Computed values

Q: What does GGA-PBEsol give for a substitutional Ag impurity at the Po site in PoSe₃ (Im3̄m) (1 in 16) (remark: doubtful: the k-mesh, or the interpolation on it, may be too coarse)?
A: The density of states within about 0.4 eV of the Fermi energy is 0.420 states/eV per atom.

Task: estimate the r²SCAN result for neutral antisite Bi on the Ni sublattice in Ni₃In₂Bi (P6̄m2) (36-atom cell).
Answer: density of states within about 0.4 eV of the Fermi energy 0.495 states/eV per atom

Q: What does r²SCAN give for PbSnSe₂ (Cmmm)?
A: The average volume per atom is 28 Å³/atom.

Task: estimate the rev-vdW-DF2 result for a substitutional Al impurity at the Ge site in Sn₂GeSi₂ (C2/m) (1 in 6) (remark: doubtful: it includes the strain energy of another functional's geometry).
Answer: ΔE_sub 0.3 eV

Task: estimate the HSEsol result for Hf₃Zn₂In (P4/mmm).
Answer: theoretical band-gap energy 0.0 eV

Task: estimate the WC result for a (010)-oriented surface of Sr₂Bi₂O₂Te₃ (C2/m) (4.2 Å film) (remark: doubtful: it includes the strain energy of another functional's geometry).
Answer: surface energy 0.4 J/m^2

Q: What does LAK give for Li₂CaBr₄ (C2/m) (remark: doubtful: it includes the strain energy of another functional's geometry)?
A: The ΔHf is -2.1 eV per atom.

Task: estimate the optPBE-vdW result for the (100) surface of Ag2AlBO4 (I-4) (12.0 Å film).
Answer: theoretical minimum direct band gap 1.225 eV

Q: What does HISS give for Zn substituting for Ga in BaPd3Ga4 (P4/mmm) (1 in 16)?
A: The density of states within about 0.4 eV of the Fermi energy is 0.344 states/eV per atom.

Task: estimate the GGA-PBEsol result for As substituting for Se in Ba3SeF3 (R-3) (1 in 4).
Answer: cell spin magnetic moment 0.997 μB and largest atomic spin magnetic moment 0.013 μB

Q: What does GGA-PBEsol give for Ba₂IrZnO₆ (Fm3̄m) (remark: not the ground state; doubtful: the moment doesn't fit the electron count, so bands are partly filled on this k-mesh)?
A: The density of states within about 0.4 eV of the Fermi energy is 0.392 states/eV per atom, the spin polarisation near the Fermi level is 21.91 % and the largest atomic spin magnetic moment is 1.095 μB.

Q: What does r2SCAN+D3(BJ) give for Zr₃TaTe₈ (R3̄m)?
A: The density of states within about 0.4 eV of the Fermi energy is 0.400 states/eV per atom.

Q: What does GGA-PBEsol give for a film, in (101̄0) orientation, of MgSc₃In₂ (about 9 Å thick ({211} on the underlying cubic axes))?
A: The a-axis lattice constant is 4.963 Å, the length of lattice vector b is 12.19 Å, the mean NN distance is 2.985 Å and the thickness between the outermost atoms is 7.148 Å.

Task: estimate the LDA result for a neutral vacant N site (next to 2 Sc and 4 Y) in YScN₂ (Pmmm) (24-atom cell, from the pure elements) (remark: doubtful: it includes the strain energy of another functional's geometry).
Answer: formation energy 4.3 eV

Task: estimate the HSE result for a substitutional In impurity at the Ga site in Mg₂Pt₃Ga₂ (R3̄m) (1 in 14).
Answer: ΔE_sub 0.6 eV

Q: What does HSE give for a neutral Si vacancy in V6WSi (Pm-3) (32-atom cell, from the pure elements) (remark: doubtful: it includes the strain energy of another functional's geometry)?
A: The formation energy is 5.7 eV.

Q: What does GGA-PBEsol give for a substitutional Mo impurity at the Fe site (site 3 of 4) in Fe₄Co₇Pt₃ (P4mm) (12.5% Mo)?
A: The density of states within about 0.4 eV of the Fermi energy is 1.035 states/eV per atom, the spin polarisation near the Fermi level is -42.65 %, the cell spin magnetic moment is 42.35 μB and the largest atomic spin magnetic moment is 2.728 μB.

Q: What does r²SCAN give for a (110)-oriented surface of MgSc₂In (Pmmm) (10.3 Å film)?
A: The surface energy is 1.2 J/m^2.

Q: What does HSE give for ZrAuGa (F4̄3m)?
A: The theoretical band-gap energy is 0.9 eV.

Q: What does HSE give for a (112̄0)-oriented surface of CsPbBiCl₆ (P312) (7.3 Å film)?
A: The ionization potential is 7.4 eV.

Task: estimate the r²SCAN result for a (112̄0)-oriented surface of TaSn₂ (P6₂22) (6.2 Å film).
Answer: surface energy 1.2 J/m^2

Task: estimate the HISS result for a (110)-oriented surface of SrCaAg (C2/m) (12.1 Å film) (remark: doubtful: it includes the strain energy of another functional's geometry).
Answer: surface energy 0.6 J/m^2

Task: estimate the LDA result for CuInSiSe₄ (I4̄).
Answer: theoretical width of the largest electronic gap close to EF 0.928 eV and theoretical ε(lowest unoccupied) − ε(highest occupied) 0.928 eV

Task: estimate the HSE result for a substitutional Nb impurity at the Cr site in MgCoCrS₄ (Imma) (1 in 4).
Answer: theoretical width of the largest electronic gap close to EF 0.241 eV, theoretical ε(lowest unoccupied) − ε(highest occupied) 0.000 eV, cell spin magnetic moment 11 μB and largest atomic spin magnetic moment 3.103 μB